DFT results

We ran PBEsol on r²SCAN+rVV10 geometries on an isolated slab with 6 metal-atom layers built from bulk P21/c ZrO2 in the (001) orientation (2×1 cell, bare, doped with 1 Ca for Zr and 1 O vacancy per 54 Å² cell, dopants in the outermost cation layer) (remark: the same calculation in r2SCAN+rVV10 missed its lab check; the doped film is only metastable with the dopants in the middle) and found that its E_seg(Ca) vs. slab center, negative means segregation is favored is -1.613 eV per Ca.